DFT results

Calculations on Cl in place of one Mo atom 4.6 Å below the Mo/Si-terminated tetragonal MoSi2(110) surface (Cl relaxes off the site) with r²SCAN+rVV10 on rescaled rev-vdW-DF2 geometries (remark: the same calculation in rev-vdW-DF2 missed its lab check on pure metals) yield a substitution energy of Cl for Mo (Cl referenced to gas-phase HCl minus ½ H2, Mo to solid Mo) of 7.54 eV.